HSE12 gives the (100) face of SrSbO2Cl [Cmcm, orthorhombic] (11.3 Å film) a theoretical Eg^dir of 3.187 eV.

LDA predicts that the (100) face of Ag2HgSI2 [Cmc21, orthorhombic] (6.8 Å film) has a theoretical Eg^dir of 1.757 eV.

PBEsol predicts that the neutral Fe self-interstitial (Fe_{i}) in KFeCr2O8 [C2/m, monoclinic] (36-atom cell) (remark: not the ground state) has a M_tot per cell of 17 Bohr magnetons and a largest atomic spin magnetic moment of 3.499 Bohr magnetons.

r2SCAN gives Na2CdPbO4 [P2/m, monoclinic] a lattice parameter a of 5.773 Å, a lattice constant b of 3.335 Å and a lattice parameter c of 5.779 Å.

MACE-MPA-0+D3(BJ) (machine-learned potential) gives Mg2Zn3S4Te [R3m, rhombohedral] a single-crystal elastic constant C11 of 78.99 GPa, a single-crystal elastic constant C12 of 50.73 GPa, a single-crystal elastic constant C13 of 39.59 GPa, a single-crystal elastic constant C33 of 112.7 GPa and a single-crystal elastic constant C44 of -63.04 GPa.

r2SCAN+D3(BJ) predicts that a sheet of NbTi2Sn2S10 [C2/m] (1 layer) has a WF of 5.89 eV.

HISS gives neutral antisite As on the In sublattice (As_{In}) in ordered In0.25Ga0.75As [Pmm2, orthorhombic] (32-atom cell) a theoretical largest spacing between adjacent energy levels near the Fermi level of 0.642 eV and a theoretical highest occupied to lowest unoccupied eigenvalue gap of 0.642 eV. As measured, In0.25Ga0.75As (alloy, F-43m) has a band gap of 1.18 eV (film, strained on GaAs, optical measurement).

r2SCAN predicts that Zr3TiCo2Ge2 [Pm, monoclinic] has a density ρ of 7.153 g/cc, a mean NN distance of 2.554 Å, a lattice parameter a of 5.313 Å, a lattice constant b of 3.786 Å, a lattice parameter c of 6.748 Å and a conventional unit-cell parameter β of 90.15 degrees.

HSE06 predicts that the (110) face of WTiO4 [I41md, tetragonal] (11.9 Å film) has a WF of 4.71 eV.

HSE06 predicts that Ru substituting for V (site 3 of 4) in SrV4O10 [P-1] (1 in 8) has a theoretical highest occupied to lowest unoccupied eigenvalue gap of 2.318 eV, a M_tot per cell of 5 Bohr magnetons and a largest atomic spin magnetic moment of 0.977 Bohr magnetons.

PBEsol gives the (100) face of CaZn2GaAl [I-4m2, tetragonal] (8.1 Å film) a surface energy of 1.09 J/m^2.

TM gives NbTe3 [P21/m, monoclinic] an electronic DOS in a window of about ±0.4 eV centered on the Fermi energy of 0.501 states/eV per atom.

HSE06 predicts that HfZr3Pd4Ge4 [Cm, monoclinic] (remark: doubtful: it includes the strain energy of another functional's geometry) has an energy relative to the composition-weighted average of ZrPdGe and HfPdGe in their P63mc forms of -0.791 meV atom⁻¹.

PBEsol gives Nb6FeRu [Pm-3] an electronic DOS in a window of about ±0.4 eV centered on the Fermi energy of 0.848 states/eV per atom.

HISS predicts that a (010) slab of NbW (about 11 Å thick ({100} on the underlying cubic axes), with Re for the outermost W) has an electronic DOS in a window of about ±0.2 eV centered on the Fermi energy of 0.631 states/eV per atom.

r2SCAN gives a neutral vacant Al site (Va_{Al}) in TiAlN2 [I-42d, tetragonal] (32-atom cell) an electronic DOS in a window of about ±0.4 eV centered on the Fermi energy of 0.424 states/eV per atom.

LDA gives an Ag dopant on a Mg site (Ag_{Mg}) in MgZrIn6 [P4/mmm, tetragonal] (1 in 4) an electronic DOS in a window of about ±0.4 eV centered on the Fermi energy of 0.495 states/eV per atom.

LDA predicts that the (100) face of BeTl2SiTe4 [I-42m, tetragonal] (12.5 Å film) has a theoretical Eg^dir of 0.582 eV.

r2SCAN predicts that MnFePd2PtNi3 [Pmmm, orthorhombic] has an electronic DOS in a window of about ±0.4 eV centered on the Fermi energy of 0.532 states/eV per atom, a DOS spin polarization near EF of -37.69 % and a largest atomic spin magnetic moment of 3.912 Bohr magnetons.

r2SCAN predicts that a sheet of CoC4N2H4Cl2 (remark: doubtful: the run may have ended in a false, metastable or unconverged electronic or spin state) has a valence band maximum below the vacuum level of 5.27 eV.

PBEsol predicts that the (110) face of NiCuZnAl [P4mm, tetragonal] (4.1 Å film) has an electronic DOS in a window of about ±0.2 eV centered on the Fermi energy of 0.610 states/eV per atom.

HISS+SOC predicts that the (100) surface of Ba2MgAsSb [Cmc21] (7.1 Å film) has a theoretical Eg^dir of 1.018 eV.

PET-OMat-S (machine-learned potential) predicts that a Zn dopant on an In site (Zn_{In}) in D019 Ti3In [P63/mmc, hexagonal] (1 in 6) has a substitution energy of 0.25 eV.

SOGGA gives AgTeI [C2/m, monoclinic] a theoretical band gap of 0.52 eV.